DFT results

lutetium monosilicate (Lu2SiO5) (P21/c) by vdW-DF (remark: doubtful: it includes the strain energy of another functional's geometry) -> formation energy -3.43 eV per atom
ScPtAgIn (F-43m) by TM (remark: doubtful: it includes the strain energy of another functional's geometry) -> formation energy -0.65 eV per atom
LaC8 (P6/mmm) by LDA (remark: doubtful: it includes the strain energy of another functional's geometry) -> formation energy -0.10 eV per atom
CaAgGe2 (P21/m) by LDA -> formation energy -0.41 eV per atom